Calculated properties

At the r2SCAN+U level, ZnCr$_{2}$O$_{6}$ in #12 shows a band gap pressure coefficient of -3.6 meV/GPa, a theoretical volume deformation potential of the band gap a$_{V}$ of 0.15 eV, a theoretical logarithmic volume derivative of the minimum direct bandgap of 1.47 eV, a d(log moment)/d(log volume) of 0.10 and a bulk modulus of 41.6 GPa. At the r2SCAN level, PuOs2 in P63/mmc shows a mean Bader atomic volume of plutonium of 17.9 Å3 and a mean Bader atomic volume of osmium of 18.0 Å3.